Simulation summary

compound	symmetry	case	functional	result
Ba2CdC3N6	C2/m	-	RS-DDH	computed bandgap energy 4.7 eV
tetragonal Mg₂Er	I4₁/amd, no. 141	-	r2SCAN+SOC	computed bandgap energy 0.0 eV
LaCo2Ga2B	P4/mmm	+2.25% shear strain between [100] and [001]	DFT-PBEsol	N(E) within ~0.2 eV of EF 0.563 states/eV per atom; spin polarization ratio near the Fermi energy 24.94 %; largest single-site spin moment (m_max) 0.646 Bohr magnetons; strain energy Es 2.115 meV atom⁻¹; σ_shear 2.050 GPa
trigonal ordered Ga₀.₂₅Al₀.₇₅As₀.₇₅Sb₀.₂₅	P3m1, no. 156	(0001) in-plane biaxial strain of +2.4%	DFT-HSE06	computed bandgap energy 0.7 eV